Calculated properties

* Mg4Rh3Zn [I4/mmm], (100) surface, slab: large: the study of adsorption in BEEF-vdW (on RPBE's structures) spread of the adsorption energy of Cl over BEEF-vdW's ensemble 0.15 eV, spread of the adsorption energy of OH over BEEF-vdW's ensemble 0.33 eV, spread of the adsorption energy of Cl less that of OH over BEEF-vdW's ensemble 0.21 eV
* Ti2CN [P4/mmm], (001) surface: the study of adsorption in BEEF-vdW (on RPBE's structures) spread of the adsorption energy of Cl over BEEF-vdW's ensemble 0.20 eV
* CaYAl4 [F-43m], (111) surface: the study of adsorption in BEEF-vdW (on RPBE's structures) spread of the adsorption energy of Cl over BEEF-vdW's ensemble 0.27 eV
* Ti₇Sn₄ [No. 166], (022̄1) slab: the study of adsorption in BEEF-vdW (on RPBE's structures) spread of the adsorption energy of Cl over BEEF-vdW's ensemble 0.15 eV
* Mg₄Hg₃In [No. 47], (0 1 0) slab, slab: large: the study of adsorption in BEEF-vdW (on RPBE's structures) spread of the adsorption energy of Cl over BEEF-vdW's ensemble 0.27 eV, spread of the adsorption energy of OH over BEEF-vdW's ensemble 0.37 eV, spread of the adsorption energy of Cl less that of OH over BEEF-vdW's ensemble 0.14 eV
* Hf₂Ti₃C₄ [No. 12], (0 0 1) slab: the study of adsorption in BEEF-vdW (on RPBE's structures) spread of the adsorption energy of Cl over BEEF-vdW's ensemble 0.18 eV